{"compound": "C36H42O2", "space_group": "P-1", "method": "r2SCAN+rVV10", "mean Bader basin volume (C) [Å³]": 9.0, "mean Bader basin volume (H) [Å³]": 6.6, "mean Bader basin volume (O) [Å³]": 14.3}